Computed values

PET-MAD-S 1.6 (machine-learned potential) run on Hg₂SSe in #166 finished: E_f = -0.1 eV/atom
PBE+D3 run on B2 CaHg finished: E_f = -0.6 eV/atom; vs experiment: formation enthalpy = -114 kJ/mol (298 K, Knudsen effusion mass spectrometry)
r2SCAN+rVV10 run on Be₂CrCo in #225 (remark: doubtful: it includes the strain energy of another functional's geometry) finished: E_f = -0.1 eV/atom
LDA run on Pt6GaAs in P4/mmm (remark: doubtful: it includes the strain energy of another functional's geometry) finished: E_f = -0.2 eV/atom
PBEsol run on PtAgRhAl in Pmmm finished: E_f = -0.4 eV/atom
PBEsol run on SnSc₂Se₄, 2D form (remark: doubtful: it includes the strain energy of another functional's geometry) finished: E_f = -1.3 eV/atom
r2SCAN+rVV10 run on SrPbCd4O6 in Cmmm (remark: doubtful: it includes the strain energy of another functional's geometry) finished: E_f = -1.3 eV/atom
PET-MAD-S 1.6 (machine-learned potential) run on In2AsP in P21/m finished: E_f = -0.3 eV/atom
r2SCAN run on Ta2Zr3MoC6 in P3m1 finished: E_f = -0.8 eV/atom
PET-OMat-S (machine-learned potential) run on NbWMoS₆, 2D form finished: E_f = -0.9 eV/atom
PBEsol run on HgZn₃Se₄ in #156 finished: E_f = -0.5 eV/atom
PBEsol run on Pb2HfRuO6 in C2/m finished: E_f = -1.9 eV/atom
r2SCAN run on MoSnTe₄ in #156 (remark: doubtful: it includes the strain energy of another functional's geometry) finished: E_f = 0.0 eV/atom
rev-vdW-DF2 run on Sn₃GeO₄ in #8 finished: E_f = -1.3 eV/atom
PET-OMat-S (machine-learned potential) run on HfTiGeSi₃ in #5 finished: E_f = -0.5 eV/atom
LDA run on CsKWF₆ in #131 finished: E_f = -2.7 eV/atom